Simulation summary

Fe₂Co₁₃ (P1̄, #2) was studied in r²SCAN+rVV10, where its surface energy of the lowest termination of the easiest face equals 2.99 J/m² and its work function of the lowest termination of the easiest face equals 4.78 eV.
ZrTaP (Pnma, #62) was studied in DFT (r2SCAN), where its surface energy of the lowest termination of the easiest face equals 1.87 J/m².